| Compound | Space group | Case | Functional | Remark | Result |
|---|---|---|---|---|---|
| one layer of pseudomorphic Ni on Cu(111) | - | - | RPBE | the added element's arrangement is assumed | work function 4.87 eV |
| TiN(111) with a mixed O/OH termination (O:OH = 2:1) filling all sites of the next N layer | - | C atom (in C5H14AlO; bonded to 3 H and C; one of 2 alike) of reacted AlMe2(OiPr) (turned into C5H14AlO (with H from the slab, on O)), areal coverage of 1.08 per square nanometer | r²SCAN+rVV10 | an idealized termination; other products may be lower | bond length C-H 1.09 Å; bond length C-C 1.52 Å; height above the adsorbate-free surface's top heavy atom 3.0 Å |
| amorphous InGaZnO4 (cooled at 270 K/ps) | - | In atom (with a share of the trapped electrons; neighbours O at 2.10, 2.19, 2.19 and 2.20 Å; nearest metal In at 2.80 Å; 3.04 Å from the defect) at interstitial H (charge -1; as a hydroxyl; nearest metals Zn at 2.5 Å, In at 2.7 Å, Ga at 2.9 Å, In at 3.0 Å and In at 3.0 Å) | r²SCAN | a learned potential made the glass; it may ionize in a larger cell; metals trap two of the electrons, and in HSE06 such forms are almost never as stable as charge +1 | gain of s electrons in the atom's sphere (relative to the same atom without the defect) 0.11 |
| wurtzite GaN | P6₃mc | substitutional Tc on the Ga site, ground-state configuration in each charge state | HSE | not checked against measurements | lowest principal value of the elastic dipole (positive if it expands the crystal) (charge 0) 2.9 eV; middle principal value of the elastic dipole (positive if it expands the crystal) (charge 0) 5.5 eV; highest principal value of the elastic dipole (positive if it expands the crystal) (charge 0) 5.5 eV |